Simulation summary

optB88-vdW//rev-vdW-DF2 predicts that the reaction Rh(acac)3* + H* → Rh(acac)2* + Hacac* on Rh(111) precovered with 7.6 H per nm² (1.57 nm² cell, Hacac: acetylacetone (enol), acac: acetylacetonate) (remark: the same calculation in rev-vdW-DF2 missed its lab check on clean surfaces' barriers; the barrier may be too high, as the path starts above the reactants' lowest state; DFT didn't follow the whole path; the clean surface's cell may differ in width; the clean surface's value is doubtful) has a ΔΔE_TS (covered − clean, each vs. gas phase) of 0.53 eV.
RPBE//rev-vdW-DF2 predicts that the reaction Ru(PhEt)(chd)* → Ru(chd)* + PhEt* on Ru(0001) precovered with 7.5 NH per nm² (1.59 nm² cell, PhEt: ethylbenzene, chd: 1,3-cyclohexadiene) (remark: the clean surface's value is doubtful; DFT didn't follow the whole path; it binds differently on the clean surface) has a ΔΔE_TS (covered − clean, each vs. gas phase) of 0.46 eV.
rev-vdW-DF2 gives silicon-assisted abstraction IrF6* + Si* → IrF5* + SiF* on Ir(111) precovered with 7.8 Si per nm² (1.03 nm² cell) (remark: this method missed its lab check on clean surfaces' barriers; only an estimate, as no saddle converged; it binds differently on the clean surface; the top lies below the separated reactants or products) a ΔΔE_TS (covered − clean, each vs. gas phase) of -2.60 eV.
rev-vdW-DF2 gives the reaction MoF6* → MoF5* + F* on Mo(110) precovered with 14.3 Zn per nm² (1.12 nm² cell) (remark: this method missed its lab check on clean surfaces' barriers; DFT didn't follow the whole path; the clean surface's value is doubtful; it binds differently on the clean surface) a ΔΔE_TS (covered − clean, each vs. gas phase) of 1.18 eV.